First-principles data

At the HSE06 level, the (100) face of Hf2Ge (I4/mcm) (6.5 Å thick) (remark: doubtful: it includes the strain energy of another functional's geometry) shows a surface energy per unit area of 2.60 J/m^2.
At the SevenNet-l3i5 (machine-learned potential) level, the (110) face of AgAuMg2 (Fm-3m) (13.9 Å thick) shows a surface energy per unit area of 0.66 J/m^2.
At the MACE-MPA-0 (machine-learned potential) level, the (100) face of Cu2Y2O5 (C2/m) (11.5 Å thick) shows a surface energy per unit area of 0.64 J/m^2.
At the r2SCAN level, the (11-20) surface of Mn3N (P-6m2) (3.8 Å film) (remark: doubtful) shows a surface energy per unit area of 1.20 J/m^2.
According to LAK, the (001) face of IrSiTe (P21/c) (11.6 Å thick) (remark: doubtful: it includes the strain energy of another functional's geometry) has a surface energy per unit area of 0.96 J/m^2.
According to r2SCAN+SOC, the (110) surface of MoPt2 (Immm) (13.5 Å film) (remark: doubtful: it includes the strain energy of another functional's geometry) has a surface energy per unit area of 2.09 J/m^2.
According to r2SCAN+rVV10, the (001) surface of RbSb (P212121) (12.7 Å film) has a surface energy per unit area of 0.25 J/m^2.
At the PBEsol level, the (001) face of BaCs2I4 (C2/m) (9.3 Å thick) shows a surface energy per unit area of 0.10 J/m^2.